First-principles data

monoclinic CeTiO$_3$Cl in C2/m, no. 12 by r²SCAN+U -> mean electron effective mass 10.00 m_e
monoclinic Sr$_2$SnBiP in P2$_1$/m, no. 11 by r²SCAN+rVV10 -> mean electron effective mass 0.16 m_e
trigonal Ac$_4$O$_2$S$_3$F$_2$ in P$\bar{3}$m1, no. 164 by DFT-r2SCAN -> mean electron effective mass 0.83 m_e
monoclinic AgBi$_3$O$_6$ in P2/m, no. 10 by DFT-r2SCAN -> mean electron effective mass 1.80 m_e
defect chalcopyrite CdGa2Te4 in I-4 by r²SCAN+rVV10 -> mean electron effective mass 0.36 m_e
γ-glycine (C2H5O2N) in P31 by r²SCAN+rVV10 -> mean electron effective mass 2.60 m_e
tetragonal LiPN$_2$ in I$\bar{4}$2d, no. 122 by DFT-r2SCAN -> mean electron effective mass 0.45 m_e
LaAgOSe in P4/nmm by DFT-r2SCAN -> mean electron effective mass 0.32 m_e
orthorhombic Li$_2$HgSI$_2$ in Cmc2$_1$, no. 36 by r²SCAN+rVV10 -> mean electron effective mass 0.79 m_e
tetragonal BaAgSF in P4/nmm, no. 129 by DFT-r2SCAN -> mean electron effective mass 0.44 m_e
monoclinic Sr$_3$TiNb$_4$O$_{15}$ in Pc, no. 7 by DFT-r2SCAN -> mean electron effective mass 1.20 m_e
rhombohedral TlInSn$_2$Br$_6$ in R3, no. 146 by r²SCAN+rVV10 -> mean electron effective mass 0.86 m_e
monoclinic La$_2$Ti$_2$O$_7$ by DFT-r2SCAN -> mean electron effective mass 2.10 m_e
monoclinic C$_7$H$_{15}$NO$_3$ in P2$_1$, no. 4 by r²SCAN+rVV10 -> mean electron effective mass 2.90 m_e
orthorhombic CaYbInSe$_4$ in Pnma, no. 62 by r²SCAN+rVV10 -> mean electron effective mass 9.80 m_e
monoclinic Rb$_2$BiNpS$_4$ in P2/m, no. 10 by r²SCAN+rVV10 -> mean electron effective mass 0.53 m_e